Calculated properties

Calculations on FrCsAt2 [P4/mmm] with r2SCANh yield an excess enthalpy over a mechanical mixture of Pm-3m FrAt and Pm-3m CsAt of 0.915 meV per atom.